Calculations on a neutral Te vacancy (site 6 of 7) in MgCd5ZnTe7 (space group R3m) (42-atom cell) with HSE06 hybrid DFT yield an average outward displacement of the defect's nearest neighbors of -0.397 angstrom and a largest host-atom relaxation distance of 0.810 angstrom.

Calculations on a (110) film of Co2 Mg1 Nb1 (about 11 Å thick) with HSE06 hybrid DFT (remark: doubtful) yield an E_vac − E_F of 4.29 eV.